{"formula": "gas-phase protolysis Ir(EtCp)(chd) + HI → Ir(chd)I + EtCpH", "case": "EtCpH: 1-ethylcyclopentadiene, chd: 1,3-cyclohexadiene", "xc": "transition-state theory with Eckart tunneling on PBE0-D3(BJ)//ωB97X-D3(BJ)", "remark": "the same calculation in ωB97M-V missed its lab check on rates", "log10 k at 100 °C (high-pressure limit, k in cm³ molecule⁻¹ s⁻¹)": -23.6, "log10 k at 200 °C (high-pressure limit, k in cm³ molecule⁻¹ s⁻¹)": -21.6, "log10 k at 300 °C (high-pressure limit, k in cm³ molecule⁻¹ s⁻¹)": -20.3, "log10 k at 400 °C (high-pressure limit, k in cm³ molecule⁻¹ s⁻¹)": -19.4}
{"formula": "amorphous In-Ga-Zn oxide (In:Ga:Zn = 5:1:3)", "case": "O atom (bonded to 2 In and 1 Zn; 3.91 Å from the defect) at interstitial H (charge -1; as H on metal; nearest metals In at 2.0 Å, In at 2.0 Å, Zn at 2.4 Å, Zn at 2.8 Å and In at 3.6 Å)", "xc": "HSE06 on r2SCAN geometries", "remark": "such values missed their lab check; a learned potential made the glass; usually not the lowest form at this charge", "¹⁷O C_Q [MHz]": 4.01}
{"formula": "PdSe6Ta2", "sg": "C2/m, monoclinic", "case": "r2SCAN structure, axes b < c < a", "xc": "r2SCAN + Boltzmann transport with a constant mean free path", "remark": "this method missed its lab check; without dispersion, so weakly bound layers or chains may lie too far apart; the mean Hall coefficient's sign depends on the scattering that is assumed; the bands' parts of the mean Hall coefficient nearly cancel, so unequal scattering could change even its sign; so anisotropic that a polycrystal's value can lie far from the mean; numerically unsure, as it hardly conducts in one direction", "ordinary R_H at 295 K (low-field limit, directional average, negative if electron-like) [×10⁻¹⁰ m³/C]": -5.79}
{"formula": "3C-SiC", "sg": "F-43m", "case": "Pt on C's site, neutral, 1e20 defects/cm³, 300 K, relaxation-time approximation", "xc": "PBEsol (partly with r2SCAN force constants) + T-matrix and Boltzmann transport", "remark": "the same calculation in r2SCAN missed its lab check; from a small supercell, whose images affect the defect strongly", "50% accumulation frequency of the lattice thermal conductivity [THz]": 5.8, "phonon MFP at 50% thermal conductivity accumulation [nm]": 93}
{"formula": "bare Cu(111)", "case": "ordered monolayer of the alkyne C10H18 (R-C≡CH → RCC* + ½ H2, R = octyl), 5.21 molecules per nm², 2 per cell", "xc": "BEEF-vdW on rev-vdW-DF2 geometries", "remark": "this kind of calculation missed its lab check; such changes were mostly too negative", "Φ_coated − Φ_uncoated [eV]": -1.81}
{"formula": "isolated neutral Ru–Pb atom pair", "case": "lowest electronic state found, head-on collision, by centre-of-mass energy", "xc": "scalar-relativistic Hartree-Fock", "remark": "not checked against measurements", "r_min(E = 1000 eV) [Å]": 0.752, "r_min(E = 3000 eV) [Å]": 0.551}
{"formula": "gas-phase reaction Ru(dmap)3 + H2O → Ru(OH)(dmap)2 + Hdmap", "case": "dmap: 1-dimethylamino-2-propoxo", "xc": "PBE0-D3(BJ)", "remark": "not checked against measurements; the saddle lies below the separated products; the reactants first form a complex; the barrier from the reactants' complex may be much higher", "single-step enthalpy of the transition state relative to separated reactants at 298 K [kJ mol⁻¹]": -22.6, "entropic term ΔS‡ of the one-step barrier at 298 K and 1 bar, measured from separated reactants [J/(mol K)]": -146}
{"formula": "hydroxylated m-ZrO2(-111) slab with 4.5 bridge-bonded OH per nm² of surface", "case": "surface O atom (bonded to Zr, and to Zr of the adsorbate; accepting an H bond from O; 0.4 Å above the adsorbate-free surface's top heavy atom) beside the adsorbed product of the step O-H* + Zr(NMe2)4 → O-Zr(NMe2)3* + HNMe2, coverage 0.75 per nm²", "xc": "r2SCAN+rVV10", "remark": "the product may have lower forms", "d_O-Zr [Å]": 2.08, "bond length between surface O and adsorbate Zr [Å]": 1.91, "d(H···A) of the H-bond accepted from O [Å]": 2.07}
{"formula": "polar orthorhombic Hf0.5Zr0.5O2 with Sn substituting for 6.25% of the cations", "case": "(001) film at +2% biaxial strain, one quasi-random Hf15Zr15Sn2O64 cell", "xc": "r2SCAN+rVV10", "effective coordination number of tin": 5.9, "mean interatomic distance from Sn to its bonded neighbors [Å]": 2.095, "effective coordination number of hafnium": 6.5, "mean interatomic distance from Hf to its bonded neighbors [Å]": 2.138, "effective coordination number of zirconium": 6.6, "mean interatomic distance from Zr to its bonded neighbors [Å]": 2.155}
{"formula": "clean NiSi(010) (Pnma setting, b the shortest axis)", "case": "C atom (bonded to 3 H and Pt; C-Pt 2.05 Å; one of 2 alike) of intact adsorbed Pt(MeCp)Me3, coverage 0.89 per nm²", "xc": "PBEsol ΔSCF on r2SCAN+rVV10 geometries", "remark": "not checked against measurements; the thin slab distorts; the surface is metastable, as it has a lower form; partly dissociated, with a bond stretched by over 18%; at best metastable, as a reacted form is lower", "C 1s core-level shift with respect to C bound to 3 H and Pt in gaseous Pt(MeCp)Me3 after adding the adsorbate-free surface's work function [eV]": -0.67}
{"formula": "reaction SiH2SiH2* → 2 SiH2* on Si/Ti-terminated C54-TiSi2(131) (axes a < b < c)", "xc": "harmonic transition-state theory on r2SCAN+rVV10//rev-vdW-DF2", "remark": "the same calculation in rev-vdW-DF2 missed its lab check on barriers; the saddle has no imaginary mode on a rigid slab; the barrier may be too low, as DFT didn't follow the whole path", "base-10 logarithm of the forward reaction rate constant in s⁻¹ at 200 °C": 10.5, "base-10 logarithm of the forward reaction rate constant in s⁻¹ at 300 °C": 10.9, "base-10 logarithm of the forward reaction rate constant in s⁻¹ at 400 °C": 11.1, "log10(k_rev/s⁻¹) at 300 °C, per site at unit coverages": 1.3}
{"formula": "gas-phase dissociative ionization e⁻ + BH2(OEt) → BH(OEt)⁺ + H + 2 e⁻", "xc": "r2SCAN-D4//ωB97X-D3(BJ)", "remark": "not checked against measurements", "thermochemical threshold E_th(0 K) [eV]": 10.55}
{"formula": "EtOH adsorbed on Co(0001), with a full layer of H in fcc hollows", "case": "coverage 1.19 per nm², intact", "xc": "r2SCAN+rVV10", "remark": "not checked against measurements", "E_slab+ads − E_slab − E_ads,free [eV]": -0.34}
{"formula": "MoOCl2 on Mo(110)", "xc": "RPBE//rev-vdW-DF2", "remark": "the same calculation in rev-vdW-DF2 missed its lab check on binding energies; some starts fell apart, so it may be short-lived", "Gibbs free energy change on adsorption (harmonic) at 200 °C and 10 Pa [eV]": -1.85, "Gibbs free energy change on adsorption (harmonic) at 300 °C and 10 Pa [eV]": -1.56, "Gibbs free energy change on adsorption (harmonic) at 400 °C and 10 Pa [eV]": -1.27}
{"formula": "amorphous SiO2 with 4.1×10¹⁴ OH/cm²", "case": "reaction Ru(tmm)(CO)3 → Ru(tmm)(CO)2* + CO (Ru(tmm)(CO)3 = tricarbonyl(trimethylenemethane)ruthenium) at a full inhibitor layer of (tert-butyl)(dimethylamino)dimethylsilane (bound by SiMe2(tBu)(NMe2) + H* → SiC6H15* + C2H7N; 2.1 per nm²), less one molecule per cell,, 1.45 nm² cell", "xc": "r2SCAN+rVV10", "remark": "one patch of a glass that a learned potential made; the slab has a lower form", "QTAIM charge of the reacting O atom at the transition state [e]": -1.47, "QTAIM charge of the reacting Ru atom at the transition state [e]": 0.86, "QTAIM charge of the reacting C atom at the transition state [e]": 1.15}
{"formula": "wurtzite ZnO", "sg": "P63mc", "case": "Fe on Zn's site, charge +1, spin 5/2, about C3v symmetry, nucleus: O with 1 Fe at 1.90 Å and 3 Zn at 2.03 Å, 1.9 Å from the atom with the most spin, mean of 4 alike", "xc": "DD-PBE0 on HSE06 geometries", "¹⁷O isotropic hyperfine coupling constant [MHz]": -11.5, "oxygen-17 anisotropic hyperfine constant b, defined by A∥ = a + 2b [MHz]": -2.10, "¹⁷O quadrupole coupling constant [MHz]": -0.26, "spin density integrated over the atom's Voronoi cell [electrons]": 0.177}